Calculated properties

compound, space group, theory, electron band mass [m₀]
Cs4ZnP2, R-3m, mBJ, 0.40